Simulation summary

- ZrSnSe3Te, 2D form, +3% in-plane biaxial strain: PBE near-Fermi-level density of states (DOS, window half-width ≈ 0.2 eV) 0.186 states/eV per atom
- AuCuSn2 (P-3m1), +3% biaxial strain parallel to (10-10): revPBE+SOC near-Fermi-level density of states (DOS, window half-width ≈ 0.2 eV) 0.334 states/eV per atom, average Fermi velocity 10.55 10⁵ m/s
- Hf3Mo3Sn2 (R32), +2.4% (11-20) biaxial strain, out-of-plane dimension fixed: MS2 near-Fermi-level density of states (DOS, window half-width ≈ 0.2 eV) 0.997 states/eV per atom
- TiSn2C3 (P3m1): PBEsol near-Fermi-level density of states (DOS, window half-width ≈ 0.2 eV) 0.510 states/eV per atom